{"compound": "pseudomorphic Pb on W(100)", "method": "PBEsol", "remark": "the same calculation in r2SCAN+rVV10 missed its lab check on wetting", "wetting energy per atom for monolayer 1 (relative to unstrained bulk metal, negative if wetting is favorable) [eV]": -1.34, "formation energy per atom of monolayer 2 relative to the unstrained bulk metal [eV]": 0.08, "Δγ for the first monolayer, bulk-metal reference [J m⁻²]": -2.16, "energy change per atom on swapping the first monolayer with the substrate's outermost layer [eV]": 4.48}
{"compound": "pseudomorphic Hf/TiN(111) with 1.0 ML of O substituting for the next N layer", "method": "PBEsol", "remark": "the same calculation in r2SCAN+rVV10 missed its lab check on wetting; an idealized termination", "wetting energy per atom for monolayer 1 (relative to unstrained bulk metal, negative if wetting is favorable) [eV]": 0.65, "formation energy per atom of monolayer 2 relative to the unstrained bulk metal [eV]": -0.22, "formation energy per atom of monolayer 3 relative to the unstrained bulk metal [eV]": 0.14, "Δγ for the first monolayer, bulk-metal reference [J m⁻²]": 1.35, "−E_ads per atom for the first monolayer, relative to free atoms (positive = bound) [eV]": 6.41}
{"compound": "pseudomorphic Ir overlayer on Al(100)", "method": "rev-vdW-DF2", "remark": "the same calculation in r2SCAN+rVV10 missed its lab check on wetting", "wetting energy per atom for monolayer 1 (relative to unstrained bulk metal, negative if wetting is favorable) [eV]": -0.10, "formation energy per atom of monolayer 2 relative to the unstrained bulk metal [eV]": 0.71, "formation energy per atom of monolayer 3 relative to the unstrained bulk metal [eV]": -0.10, "Δγ for the first monolayer, bulk-metal reference [J m⁻²]": -0.19, "−E_ads per atom for the first monolayer, relative to free atoms (positive = bound) [eV]": 7.80, "energy change per atom on swapping the first monolayer with the substrate's outermost layer [eV]": -1.44}
{"compound": "pseudomorphic Rh on V(110)", "method": "PBEsol", "remark": "the same calculation in r2SCAN+rVV10 missed its lab check on wetting", "wetting energy per atom for monolayer 1 (relative to unstrained bulk metal, negative if wetting is favorable) [eV]": -0.67, "formation energy per atom of monolayer 2 relative to the unstrained bulk metal [eV]": 0.50, "formation energy per atom of monolayer 3 relative to the unstrained bulk metal [eV]": 0.22, "Δγ for the first monolayer, bulk-metal reference [J m⁻²]": -1.74, "−E_ads per atom for the first monolayer, relative to free atoms (positive = bound) [eV]": 7.35, "energy change per atom on swapping the first monolayer with the substrate's outermost layer [eV]": 0.46}
{"compound": "pseudomorphic iron on a bare TaC (100) surface", "method": "PBEsol", "remark": "the same calculation in r2SCAN+rVV10 missed its lab check on wetting", "wetting energy per atom for monolayer 1 (relative to unstrained bulk metal, negative if wetting is favorable) [eV]": 1.11, "formation energy per atom of monolayer 2 relative to the unstrained bulk metal [eV]": -0.42, "formation energy per atom of monolayer 3 relative to the unstrained bulk metal [eV]": 0.35, "Δγ for the first monolayer, bulk-metal reference [J m⁻²]": 1.79, "−E_ads per atom for the first monolayer, relative to free atoms (positive = bound) [eV]": 4.55}
{"compound": "pseudomorphic Pd on a WSe2 monolayer", "method": "PBEsol", "remark": "the same calculation in r2SCAN+rVV10 missed its lab check on wetting", "wetting energy per atom for monolayer 1 (relative to unstrained bulk metal, negative if wetting is favorable) [eV]": 1.58, "formation energy per atom of monolayer 2 relative to the unstrained bulk metal [eV]": 0.64, "formation energy per atom of monolayer 3 relative to the unstrained bulk metal [eV]": 0.29, "Δγ for the first monolayer, bulk-metal reference [J m⁻²]": 2.72, "−E_ads per atom for the first monolayer, relative to free atoms (positive = bound) [eV]": 2.87}
{"compound": "pseudomorphic Au overlayer on Nb(100)", "method": "r2SCAN+rVV10", "remark": "this method missed its lab check on wetting", "wetting energy per atom for monolayer 1 (relative to unstrained bulk metal, negative if wetting is favorable) [eV]": -1.00, "formation energy per atom of monolayer 2 relative to the unstrained bulk metal [eV]": -0.22, "formation energy per atom of monolayer 3 relative to the unstrained bulk metal [eV]": 0.12, "Δγ for the first monolayer, bulk-metal reference [J m⁻²]": -1.48, "−E_ads per atom for the first monolayer, relative to free atoms (positive = bound) [eV]": 4.82, "energy change per atom on swapping the first monolayer with the substrate's outermost layer [eV]": 1.39}
{"compound": "pseudomorphic Ni on Re(0001)", "method": "r2SCAN+rVV10", "remark": "this method missed its lab check on wetting", "wetting energy per atom for monolayer 1 (relative to unstrained bulk metal, negative if wetting is favorable) [eV]": -0.06, "formation energy per atom of monolayer 2 relative to the unstrained bulk metal [eV]": 0.28, "formation energy per atom of monolayer 3 relative to the unstrained bulk metal [eV]": 0.27, "Δγ for the first monolayer, bulk-metal reference [J m⁻²]": -0.14, "−E_ads per atom for the first monolayer, relative to free atoms (positive = bound) [eV]": 4.91, "energy change per atom on swapping the first monolayer with the substrate's outermost layer [eV]": 0.67}
{"compound": "pseudomorphic Fe overlayer on Ag(110)", "method": "RPBE", "remark": "the same calculation in r2SCAN+rVV10 missed its lab check on wetting", "wetting energy per atom for monolayer 1 (relative to unstrained bulk metal, negative if wetting is favorable) [eV]": 1.58, "Δγ for the first monolayer, bulk-metal reference [J m⁻²]": 2.02, "−E_ads per atom for the first monolayer, relative to free atoms (positive = bound) [eV]": 2.69, "energy change per atom on swapping the first monolayer with the substrate's outermost layer [eV]": -0.30}
{"compound": "pseudomorphic copper on a bare TaC (100) surface", "method": "rev-vdW-DF2", "remark": "the same calculation in r2SCAN+rVV10 missed its lab check on wetting", "wetting energy per atom for monolayer 1 (relative to unstrained bulk metal, negative if wetting is favorable) [eV]": 0.61, "formation energy per atom of monolayer 2 relative to the unstrained bulk metal [eV]": -0.20, "formation energy per atom of monolayer 3 relative to the unstrained bulk metal [eV]": 0.11, "Δγ for the first monolayer, bulk-metal reference [J m⁻²]": 0.99, "−E_ads per atom for the first monolayer, relative to free atoms (positive = bound) [eV]": 2.99}
{"compound": "pseudomorphic rhodium on a bare ZrN (100) surface", "method": "PBEsol", "remark": "the same calculation in r2SCAN+rVV10 missed its lab check on wetting", "wetting energy per atom for monolayer 1 (relative to unstrained bulk metal, negative if wetting is favorable) [eV]": 1.00, "formation energy per atom of monolayer 2 relative to the unstrained bulk metal [eV]": 0.55, "formation energy per atom of monolayer 3 relative to the unstrained bulk metal [eV]": -0.33, "Δγ for the first monolayer, bulk-metal reference [J m⁻²]": 1.54, "−E_ads per atom for the first monolayer, relative to free atoms (positive = bound) [eV]": 5.67}
{"compound": "pseudomorphic Ti overlayer on V(100)", "method": "RPBE", "remark": "the same calculation in r2SCAN+rVV10 missed its lab check on wetting; the slab's magnetism may be an artefact", "wetting energy per atom for monolayer 1 (relative to unstrained bulk metal, negative if wetting is favorable) [eV]": -0.42, "formation energy per atom of monolayer 2 relative to the unstrained bulk metal [eV]": 0.21, "formation energy per atom of monolayer 3 relative to the unstrained bulk metal [eV]": 0.05, "Δγ for the first monolayer, bulk-metal reference [J m⁻²]": -0.74, "−E_ads per atom for the first monolayer, relative to free atoms (positive = bound) [eV]": 5.24, "energy change per atom on swapping the first monolayer with the substrate's outermost layer [eV]": 0.80}
{"compound": "pseudomorphic Ir overlayer on Rh(100)", "method": "RPBE", "remark": "the same calculation in r2SCAN+rVV10 missed its lab check on wetting", "wetting energy per atom for monolayer 1 (relative to unstrained bulk metal, negative if wetting is favorable) [eV]": 0.24, "formation energy per atom of monolayer 2 relative to the unstrained bulk metal [eV]": -0.02, "formation energy per atom of monolayer 3 relative to the unstrained bulk metal [eV]": 0.01, "Δγ for the first monolayer, bulk-metal reference [J m⁻²]": 0.51, "−E_ads per atom for the first monolayer, relative to free atoms (positive = bound) [eV]": 6.29, "energy change per atom on swapping the first monolayer with the substrate's outermost layer [eV]": -0.31}
{"compound": "pseudomorphic Mo on W(100)", "method": "RPBE", "remark": "the same calculation in r2SCAN+rVV10 missed its lab check on wetting", "wetting energy per atom for monolayer 1 (relative to unstrained bulk metal, negative if wetting is favorable) [eV]": -0.49, "formation energy per atom of monolayer 2 relative to the unstrained bulk metal [eV]": -0.01, "formation energy per atom of monolayer 3 relative to the unstrained bulk metal [eV]": -0.02, "Δγ for the first monolayer, bulk-metal reference [J m⁻²]": -0.77, "−E_ads per atom for the first monolayer, relative to free atoms (positive = bound) [eV]": 6.15, "energy change per atom on swapping the first monolayer with the substrate's outermost layer [eV]": 0.45}
{"compound": "pseudomorphic V overlayer on W(100)", "method": "r2SCAN+rVV10", "remark": "this method missed its lab check on wetting; the slab's magnetism may be an artefact", "wetting energy per atom for monolayer 1 (relative to unstrained bulk metal, negative if wetting is favorable) [eV]": -1.17, "formation energy per atom of monolayer 2 relative to the unstrained bulk metal [eV]": -0.03, "formation energy per atom of monolayer 3 relative to the unstrained bulk metal [eV]": -0.08, "Δγ for the first monolayer, bulk-metal reference [J m⁻²]": -1.88, "−E_ads per atom for the first monolayer, relative to free atoms (positive = bound) [eV]": 6.09, "energy change per atom on swapping the first monolayer with the substrate's outermost layer [eV]": 0.91}
{"compound": "pseudomorphic Ti overlayer on Nb(100)", "method": "PBEsol", "remark": "the same calculation in r2SCAN+rVV10 missed its lab check on wetting", "wetting energy per atom for monolayer 1 (relative to unstrained bulk metal, negative if wetting is favorable) [eV]": -0.53, "formation energy per atom of monolayer 2 relative to the unstrained bulk metal [eV]": 0.19, "formation energy per atom of monolayer 3 relative to the unstrained bulk metal [eV]": 0.08, "Δγ for the first monolayer, bulk-metal reference [J m⁻²]": -0.80, "−E_ads per atom for the first monolayer, relative to free atoms (positive = bound) [eV]": 6.36, "energy change per atom on swapping the first monolayer with the substrate's outermost layer [eV]": 0.63}
{"compound": "pseudomorphic Pd overlayer on Fe(100)", "method": "RPBE", "remark": "the same calculation in r2SCAN+rVV10 missed its lab check on wetting; this method wrongly makes the bulk metal magnetic", "wetting energy per atom for monolayer 1 (relative to unstrained bulk metal, negative if wetting is favorable) [eV]": -0.69, "formation energy per atom of monolayer 2 relative to the unstrained bulk metal [eV]": 0.05, "formation energy per atom of monolayer 3 relative to the unstrained bulk metal [eV]": 0.02, "Δγ for the first monolayer, bulk-metal reference [J m⁻²]": -1.35}
{"compound": "pseudomorphic Co overlayer on Ag(110)", "method": "PBEsol", "remark": "the same calculation in r2SCAN+rVV10 missed its lab check on wetting", "wetting energy per atom for monolayer 1 (relative to unstrained bulk metal, negative if wetting is favorable) [eV]": 1.81, "Δγ for the first monolayer, bulk-metal reference [J m⁻²]": 2.50, "−E_ads per atom for the first monolayer, relative to free atoms (positive = bound) [eV]": 4.01, "energy change per atom on swapping the first monolayer with the substrate's outermost layer [eV]": -0.25}
{"compound": "pseudomorphic Mo overlayer on Rh(111)", "method": "PBEsol", "remark": "the same calculation in r2SCAN+rVV10 missed its lab check on wetting", "wetting energy per atom for monolayer 1 (relative to unstrained bulk metal, negative if wetting is favorable) [eV]": 0.17, "formation energy per atom of monolayer 2 relative to the unstrained bulk metal [eV]": 0.33, "formation energy per atom of monolayer 3 relative to the unstrained bulk metal [eV]": 0.42, "Δγ for the first monolayer, bulk-metal reference [J m⁻²]": 0.43, "−E_ads per atom for the first monolayer, relative to free atoms (positive = bound) [eV]": 6.95, "energy change per atom on swapping the first monolayer with the substrate's outermost layer [eV]": -0.81}
{"compound": "pseudomorphic V overlayer on Al(100)", "method": "rev-vdW-DF2", "remark": "the same calculation in r2SCAN+rVV10 missed its lab check on wetting", "wetting energy per atom for monolayer 1 (relative to unstrained bulk metal, negative if wetting is favorable) [eV]": 1.01, "Δγ for the first monolayer, bulk-metal reference [J m⁻²]": 1.97, "energy change per atom on swapping the first monolayer with the substrate's outermost layer [eV]": -1.11}
{"compound": "pseudomorphic Ag on Pd(110)", "method": "RPBE", "remark": "the same calculation in r2SCAN+rVV10 missed its lab check on wetting; the program warned about an electronic state; the slab's magnetism may be an artefact", "wetting energy per atom for monolayer 1 (relative to unstrained bulk metal, negative if wetting is favorable) [eV]": -0.45, "formation energy per atom of monolayer 2 relative to the unstrained bulk metal [eV]": -0.02, "formation energy per atom of monolayer 3 relative to the unstrained bulk metal [eV]": 0.01, "Δγ for the first monolayer, bulk-metal reference [J m⁻²]": -0.65, "−E_ads per atom for the first monolayer, relative to free atoms (positive = bound) [eV]": 2.47, "energy change per atom on swapping the first monolayer with the substrate's outermost layer [eV]": 0.36}
{"compound": "pseudomorphic Ta overlayer on Re(0001)", "method": "PBEsol", "remark": "the same calculation in r2SCAN+rVV10 missed its lab check on wetting", "wetting energy per atom for monolayer 1 (relative to unstrained bulk metal, negative if wetting is favorable) [eV]": 0.15, "formation energy per atom of monolayer 2 relative to the unstrained bulk metal [eV]": 0.23, "formation energy per atom of monolayer 3 relative to the unstrained bulk metal [eV]": 0.28, "Δγ for the first monolayer, bulk-metal reference [J m⁻²]": 0.37, "−E_ads per atom for the first monolayer, relative to free atoms (positive = bound) [eV]": 8.78, "energy change per atom on swapping the first monolayer with the substrate's outermost layer [eV]": 0.25}
{"compound": "epitaxial Ag film lattice-matched in plane to bare Ta-terminated θ-TaN(0001)", "method": "rev-vdW-DF2", "remark": "the same calculation in r2SCAN+rVV10 missed its lab check on wetting", "wetting energy per atom for monolayer 1 (relative to unstrained bulk metal, negative if wetting is favorable) [eV]": -0.57, "formation energy per atom of monolayer 2 relative to the unstrained bulk metal [eV]": -0.16, "formation energy per atom of monolayer 3 relative to the unstrained bulk metal [eV]": -0.02, "Δγ for the first monolayer, bulk-metal reference [J m⁻²]": -1.23, "−E_ads per atom for the first monolayer, relative to free atoms (positive = bound) [eV]": 3.34}
{"compound": "pseudomorphic Co on Ir(111)", "method": "r2SCAN+rVV10", "remark": "this method missed its lab check on wetting; the reference is hcp Co, though this method puts fcc lower", "wetting energy per atom for monolayer 1 (relative to unstrained bulk metal, negative if wetting is favorable) [eV]": 0.06, "formation energy per atom of monolayer 2 relative to the unstrained bulk metal [eV]": 0.01, "formation energy per atom of monolayer 3 relative to the unstrained bulk metal [eV]": 0.19, "Δγ for the first monolayer, bulk-metal reference [J m⁻²]": 0.14}